With rev-vdW-DF2, we obtain for S on Mo's site in free-standing monolayer MoS2 (2H) under 4% biaxial tension a most stable charge state for EF at midgap of 0.00 e. With rev-vdW-DF2, we obtain for Sn adatom on a freestanding 2H-WSe2 monolayer a most stable charge state for EF at midgap of 0.00 e. With r²SCAN+rVV10, we obtain for interstitial Mo inside the layer in free-standing monolayer 2H-MoSe2 a most stable charge state for EF at midgap of 0.00 e.